Calculated properties

DFT (r2SCAN) gives orthorhombic Pb$_{8}$PdAg (C222, no. 21) (remark: doubtful: the cell and its end members may not have kept one structure) a ΔH$_{mix}$ relative to PdPb$_{4}$ (Ccce) and AgPb$_{4}$ (Ccce) of -4.602 meV atom⁻¹.